Simulation summary

Mg5Rh6As (Immm); r²SCAN; average net Bader charge per Mg atom: 1.59 e; average net Bader charge per Rh atom: -1.32 e; average net Bader charge per As atom: -0.03 e